Simulation summary

DFT (r2SCAN) gives kesterite-type Cu2SiTe4Zn (temperature: 300) a lattice thermal conductivity along the most conductive direction at 300 K (BTE, r2SCAN) of 7.83 W m⁻¹ K⁻¹, an isotope-pure κph at T = 300 K, averaged over directions (BTE, r2SCAN) of 7.96 W m⁻¹ K⁻¹, a four-phonon scattering fraction for heat-carrying modes at 300 K from the Boltzmann transport equation with r2SCAN of 13.8 %, a κ-weighted median phonon MFP (r2SCAN, BTE, 300 K) of 128.1 nm, an a-axis lattice thermal conductivity at 300 K (r2SCAN, phonon BTE) of 7.83 W m⁻¹ K⁻¹ and a lattice thermal conductivity along the b axis at 300 K (BTE, r2SCAN) of 7.83 W m⁻¹ K⁻¹.

DFT (r2SCAN) predicts that Ag2MgSiTe4 (I-42m) has a lattice thermal conductivity along the most conductive direction at 300 K (BTE, r2SCAN) of 1.32 W m⁻¹ K⁻¹.